Calculated properties

We ran r2SCAN+rVV10 shifted to the HSE06 gap on C20H16N4O16Pr2 (space group P-1) and found that its static refractive index n(0) is 1.79, its optical dielectric constant is 3.22, its index of refraction at 589 nm is 1.84, its birefringence Δn at long wavelengths is 0.351, its birefringence at 589 nm is 0.408 and its Abbe number (ν_d) is 21.

When InScRb2O4 (space group P-3m1) is calculated with r2SCAN, the magnitude of C_Q(Sc) is 20.3 MHz, the Sc NQR frequency ν_NQR (highest line) is 4.34 MHz, the V_zz(In) is 5.76 ×10²¹ V/m², the EFG asymmetry parameter η at the In site is 0.00, the magnitude of C_Q(In) is 107 MHz and the In NQR frequency ν_NQR (highest line) is 17.9 MHz.